r²SCAN+rVV10 with HSE06 band edges gives v_In in ordered CuIn0.5Ga0.5TeSe [C2] (at the allowed chemical potentials that minimize its formation energy) a formation energy with Fermi level in mid gap of 1.49 eV.

r²SCAN+U+rVV10 predicts that Ge2VBr6 [C2/m] has an exfoliation energy of 12.5 meV/Å², an exfoliation energy of 56 meV/atom, a layer ionisation energy of 5.86 eV, a layer electron affinity of 3.57 eV and a layer net moment of 3 μB per formula unit.

r²SCAN predicts that dilute-limit W incorporation in Hf2PdSb3 [P-4m2] (remark: it replaces Hf) has a heat of solution at saturation of 1.49 eV and a change of volume of -9.2 Å³ per solute atom.

r²SCAN+rVV10 gives the (110) surface plane of Rb2CuBr2Cl2 [Cmce] (terminated by half a plane of Cl over half a plane of Br, half a plane of Rb, half a plane of Cu, half a plane of Rb, half a plane of Br, half a plane of Cl and Cl) an outer atoms move out from slab middle (Cl) of -0.07 Å.